{"compound": "SnPtTeSSe2", "system": "neutral antisite tin on the tellurium sublattice (Sn(Te)) in a sheet, 36-atom cell", "method": "PBE", "remark": "doubtful", "CBM depth below vacuum [eV]": 4.28}
{"compound": "MgHfN2", "space_group": "#122", "system": "(110) surface plane, 6.9 Å film", "method": "optB88-vdW", "CBM depth below vacuum [eV]": 2.58}